OH-covered amorphous SiO2 (4.1 nm⁻²), etch step (*O)2SiF2 + HF(g) → (*O)SiF3 + *OH (HF breaking the Si-O back bond, with a neighbouring group of the surface as the proton's relay; once the site has reacted with 1 HF), initial bond lengths at one Si site: Si–F 1.57 and 1.58 Å, Si–O 1.59 and 1.61 Å, cell area 1.45 nm²
functional: ωB97M-V//r2SCAN+rVV10
remark: r2SCAN+rVV10 missed its lab check on barriers; a lower path may exist; one patch of a glass that a learned potential made; one site of one small amorphous model; the surface is metastable, as it has a lower form
intrinsic activation energy (relative to the adsorbed reactant): 2.11 eV
apparent activation barrier relative to the separated reactants: 1.51 eV
activation energy of the reverse reaction: 1.93 eV

otherwise hydrogen-terminated Si(110) surface, reaction SnCl2(g) → SnCl2* (addition to dangling bonds; the Sn atom bridges the two sites) at two bonded surface atoms (bare Si and bare Si), cell cross-section 1.25 nm² parallel to the surface
functional: RPBE//r2SCAN+rVV10
remark: r2SCAN+rVV10 missed its lab check on barriers; a barrierless path may exist; a lower path may exist
activation barrier from the adsorbed state: 0.14 eV
relative energy of the transition state (zero = separated reactants): -0.17 eV
activation energy of the reverse reaction: 0.22 eV